Calculated properties

## CH4N2O (P4/nmm)
SevenNet-0+D3(BJ) (machine-learned potential) results
elastic constant C44: 2.24 GPa
ν_VRH: 0.371

## trigonal InGa3N3Sb (P3m1, no. 156)
PET-MAD-S 1.6 (machine-learned potential) results
remark: doubtful: the cell is unstable against strain in DFT
elastic constant C44: 7.70 GPa
ν_VRH: 0.334

## tetragonal RuCoSi (P4/nmm, no. 129)
DFT-r2SCAN results
remark: doubtful
elastic constant C44: 103.8 GPa
ν_VRH: 0.330
longitudinal wave velocity of the polycrystalline aggregate: 6.286 km/s
v_t (polycrystal): 3.169 km/s
Debye temperature Θ_D from the average sound velocity: 460.0 K

## tetragonal ScNbBi (I4/mmm, no. 139)
PET-OMAD-S (machine-learned potential) results
elastic constant C44: 36.60 GPa
ν_VRH: 0.308
longitudinal wave velocity of the polycrystalline aggregate: 4.107 km/s
v_t (polycrystal): 2.163 km/s
Debye temperature Θ_D from the average sound velocity: 258.5 K

## MgPd5Cd2 (I4/mmm)
PET-MAD-S 1.6 (machine-learned potential) results
elastic constant C44: 74.57 GPa
ν_VRH: 0.354
longitudinal wave velocity of the polycrystalline aggregate: 4.138 km/s
v_t (polycrystal): 1.967 km/s
Debye temperature Θ_D from the average sound velocity: 260.8 K

## rhombohedral Mg2Ir3Ga (R-3m, no. 166), at the lattice parameters of Mg2Co3Ga
SevenNet-l3i5 (machine-learned potential) results
elastic constant C44: 21.65 GPa
ν_VRH: 0.409
longitudinal wave velocity of the polycrystalline aggregate: 5.226 km/s
v_t (polycrystal): 2.046 km/s
Debye temperature Θ_D from the average sound velocity: 286.2 K

## MgMn4SeTe4 (R3m)
PET-OMat-S+D3(BJ) (machine-learned potential) results
elastic constant C44: 6.58 GPa
ν_VRH: 0.390
longitudinal wave velocity of the polycrystalline aggregate: 3.149 km/s
v_t (polycrystal): 1.337 km/s
Debye temperature Θ_D from the average sound velocity: 145.4 K

## tetragonal Ti8CoPd3 (P4/mmm, no. 123)
MACE-MPA-0 (machine-learned potential) results
elastic constant C44: 73.88 GPa
ν_VRH: 0.355
longitudinal wave velocity of the polycrystalline aggregate: 5.835 km/s
v_t (polycrystal): 2.769 km/s
Debye temperature Θ_D from the average sound velocity: 371.2 K